At the PBE0-D3(BJ) level, the gas-phase reaction InMe(NH2)2 → In(NH2)2 + Me shows an initial-state In-C bond length for the ligand that is lost of 2.139 Å, a sum of Wiberg-Mayer bond orders to the leaving ligand of 0.87, a relaxed force constant of the bond that breaks of 200 N/m, a total Bader charge of the departing ligand in the reactant complex of -0.35 e and an electronic dissociation energy with fragments kept at their geometries in the reactant of 310 kJ mol⁻¹. According to PBE0-D3(BJ), the gas-phase reaction InMe2Et → InMeEt + Me has an initial-state In-C bond length for the ligand that is lost of 2.167 Å, a sum of Wiberg-Mayer bond orders to the leaving ligand of 0.84, a relaxed force constant of the bond that breaks of 183 N/m, a total Bader charge of the departing ligand in the reactant complex of -0.42 e and an electronic dissociation energy with fragments kept at their geometries in the reactant of 304 kJ mol⁻¹. According to PBE0-D3(BJ), the gas-phase reaction InMe2(Me-amd) → InMe(Me-amd) + Me (Me-amd: N,N'-dimethylacetamidinato) has an initial-state In-C bond length for the ligand that is lost of 2.154 Å, a sum of Wiberg-Mayer bond orders to the leaving ligand of 0.84, a relaxed force constant of the bond that breaks of 191 N/m, a total Bader charge of the departing ligand in the reactant complex of -0.40 e and an electronic dissociation energy with fragments kept at their geometries in the reactant of 311 kJ mol⁻¹.